First-principles data

When K3RbPbP2 (space group R3m) is calculated with WC, the density of states within about 0.2 eV of the Fermi level is 1.030 states/eV per atom.
When Mn4PdNi (space group Amm2) is calculated with r2SCAN, the density of states within about 0.2 eV of the Fermi level is 1.134 states/eV per atom.
We ran vdW-DF-C09 on LaPd4Al3 (space group #166) and found that its density of states within about 0.2 eV of the Fermi level is 0.516 states/eV per atom.
When Zr6CSb (space group #148) is calculated with HISS, the density of states within about 0.2 eV of the Fermi level is 0.300 states/eV per atom.
When MoMn3Te4 (space group #215) is calculated with rSCAN (remark: doubtful), the density of states within about 0.2 eV of the Fermi level is 0.677 states/eV per atom, the spin polarisation near the Fermi level is -99.99 % and the largest spin moment on one atom is 4.124 μB.
We ran r2SCAN on SrAg4 (space group I4/mmm) (+1.6% biaxial strain in the (100) plane, other dimensions held) and found that its density of states within about 0.2 eV of the Fermi level is 0.354 states/eV per atom, its energy relative to the unstrained cell is 4.530 meV/atom and its mean in-plane stress, positive in tension is 1.928 GPa.
We ran r2SCAN on SrVSb2 (space group #166) and found that its density of states within about 0.2 eV of the Fermi level is 0.650 states/eV per atom, its mean Fermi velocity is 3.171 10⁵ m/s, its spin polarisation near the Fermi level is 60.12 % and its largest spin moment on one atom is 1.836 μB.
When NiSnBi (space group #166) is calculated with r2SCAN+rVV10, the density of states within about 0.2 eV of the Fermi level is 0.331 states/eV per atom.
We ran r2SCAN on FeCo2Ga4 (space group I4/mmm) (remark: doubtful) and found that its density of states within about 0.2 eV of the Fermi level is 0.280 states/eV per atom, its spin polarisation near the Fermi level is -55.11 % and its largest spin moment on one atom is 1.735 μB.
We ran PBEsol on Heusler Ni2CuSn (+3% uniaxial strain along [110]) and found that its density of states within about 0.2 eV of the Fermi level is 0.564 states/eV per atom, its mean Fermi velocity is 5.822 10⁵ m/s, its energy relative to the unstrained cell is 1.097 meV/atom and its uniaxial stress, positive in tension is 1.141 GPa.
When NbSnTe4 (space group #12) is calculated with LDA, the density of states within about 0.2 eV of the Fermi level is 0.435 states/eV per atom.
We ran PBEsol on WMn2B4 (space group #71) (+1.5% biaxial strain in the (010) plane) and found that its density of states within about 0.2 eV of the Fermi level is 0.337 states/eV per atom, its spin polarisation near the Fermi level is -33.18 %, its largest spin moment on one atom is 1.732 μB, its energy relative to the unstrained cell is 7.128 meV/atom and its mean in-plane stress, positive in tension is 9.154 GPa.
When MnAl2Si (space group #194) is calculated with r2SCAN-L, the density of states within about 0.2 eV of the Fermi level is 0.453 states/eV per atom.
When CrPd4Au3 (space group I4/mmm) is calculated with r2SCAN, the density of states within about 0.2 eV of the Fermi level is 0.620 states/eV per atom, the spin polarisation near the Fermi level is 52.01 % and the largest spin moment on one atom is 3.568 μB.
When YCoMn (space group #51) is calculated with r2SCAN, the density of states within about 0.2 eV of the Fermi level is 0.950 states/eV per atom, the shear modulus (Hill average) is 46.59 GPa, the Young's modulus (Hill average) is 124.5 GPa, the Poisson's ratio (Hill average) is 0.336, the longitudinal speed of sound in a polycrystal is 5.393 km/s and the transverse speed of sound in a polycrystal is 2.682 km/s.
When Pu2O3 (space group #164) is calculated with r2SCAN+SOC (remark: doubtful), the density of states within about 0.2 eV of the Fermi level is 0.865 states/eV per atom.
When La3RhPd2Ga3 (space group #189) is calculated with r2SCAN, the density of states within about 0.2 eV of the Fermi level is 0.541 states/eV per atom.
When ScCrW4 (space group Cm) is calculated with mBEEF, the density of states within about 0.2 eV of the Fermi level is 0.682 states/eV per atom.
We ran MS-PBEl on Mn4Co2GaSi (space group #115) (+2.4% biaxial strain in the (001) plane) (remark: doubtful) and found that its density of states within about 0.2 eV of the Fermi level is 0.334 states/eV per atom, its spin polarisation near the Fermi level is 99.85 % and its largest spin moment on one atom is 2.967 μB.
When NbAu (space group #123) (+2% biaxial strain in the (001) plane) is calculated with HSE06, the density of states within about 0.2 eV of the Fermi level is 0.589 states/eV per atom, the mean Fermi velocity is 6.726 10⁵ m/s, the energy relative to the unstrained cell is 13.23 meV/atom and the mean in-plane stress, positive in tension is 5.630 GPa.
We ran GAM on PdInCl6 (space group #2) (remark: doubtful: the average over energy may be far from the value at the Fermi level itself, and can even change the other way) and found that its density of states within about 0.2 eV of the Fermi level is 0.631 states/eV per atom.
When Ni3In2Se2 shandite (-0.5% uniaxial strain along [1-100]) is calculated with PBEsol, the density of states within about 0.2 eV of the Fermi level is 0.532 states/eV per atom, the energy relative to the unstrained cell is 0.121 meV/atom and the uniaxial stress, positive in tension is -0.436 GPa.
We ran r2SCAN+SOC on KTiCl3 (space group #194) and found that its density of states within about 0.2 eV of the Fermi level is 0.412 states/eV per atom, its largest spin moment on one atom is 0.917 μB and its largest orbital moment on one atom, in size is 0.016 μB.
We ran PBEsol on Zn3N2 (space group R-3c) and found that its density of states within about 0.2 eV of the Fermi level is 0.049 states/eV per atom, its shear modulus (Hill average) is 47.94 GPa, its Young's modulus (Hill average) is 130.2 GPa, its elastic constant C11 is 263.8 GPa, its elastic constant C12 is 122.3 GPa and its elastic constant C13 is 110.5 GPa.
We ran LDA on Mn2AlAu (space group P4/mmm) and found that its density of states within about 0.2 eV of the Fermi level is 0.920 states/eV per atom, its mean Fermi velocity is 2.510 10⁵ m/s, its spin polarisation near the Fermi level is 4.02 %, its largest spin moment on one atom is 2.474 μB and its orbital moment of the most magnetic element is 0.040 μB.
When HfWS4 (space group #12) (on the lattice of HfTiS4) is calculated with BEEF-vdW, the density of states within about 0.2 eV of the Fermi level is 0.645 states/eV per atom.
When TaCo2Ni (space group #119) is calculated with PBEsol, the density of states within about 0.2 eV of the Fermi level is 0.818 states/eV per atom, the mean Fermi velocity is 2.313 10⁵ m/s, the spin polarisation near the Fermi level is -45.86 % and the largest spin moment on one atom is 0.900 μB.
We ran rev-vdW-DF2 on SnSi4 (space group #119) (on the lattice of GeSi4) and found that its density of states within about 0.2 eV of the Fermi level is 0.031 states/eV per atom.
We ran PBEsol on Dy2O3 (space group #164) and found that its density of states within about 0.2 eV of the Fermi level is 2.359 states/eV per atom, its spin polarisation near the Fermi level is -100 % and its largest spin moment on one atom is 4.827 μB.
We ran vdW-DF-cx on Au2TeS (space group #36) and found that its density of states within about 0.2 eV of the Fermi level is 0.265 states/eV per atom.
When Ti4C2SnPb (space group #10) is calculated with r2SCAN+SOC, the density of states within about 0.2 eV of the Fermi level is 0.604 states/eV per atom.
When RuZrNbN2 (space group R3m) (-2% uniaxial strain along [0001]) is calculated with rSCAN, the density of states within about 0.2 eV of the Fermi level is 0.582 states/eV per atom.